DFT results

Calculations on one N2 molecule in a-BN (sp²) with r2SCAN+rVV10 (remark: not checked against measurements; the glass is a bond-switching model; for the intact gas, which may also react with the glass) yield a solution energy at the lowest site (from the free gas, negative if bound, median over 5 cells) of -0.30 eV and a solution energy at the lowest site with zero-point energy (from the free gas, negative if bound, median over 5 cells) of -0.27 eV.